Calculated properties

Compound	Space group	Theory	Remark	Result
Ag2MgGeS4	I-4	HSE06	with a line 96% as strong at 383 cm⁻¹	frequency of the strongest infrared line in HSE06 332 cm⁻¹
rhombohedral InSiPS	R3m	r2SCAN+rVV10	-	volume 23.3 Å³ per atom
tetragonal SrNiSi3	I4mm	r2SCAN	-	net moment 0.00 μB per atom
cubic Mo6IrSi	Pm-3	PBEsol	-	volume 14.8 Å³ per atom
Ba6NiIn2	P21/c	r2SCAN	-	net moment 0.22 μB per atom
eulytine (Bi4Si3O12)	-	r2SCAN	-	shear modulus 56 GPa; Young's modulus 130 GPa
Cu3Ge2Si3P6	I-43m	HSE06	-	computed least direct gap 1.00 eV
orthorhombic ReOsB4	Pmm2	r2SCAN	-	density 12.72 g/cm³; energy above competing phases 68 meV/atom; cohesive energy 6.99 eV/atom; states at Fermi level 0.19 per eV per atom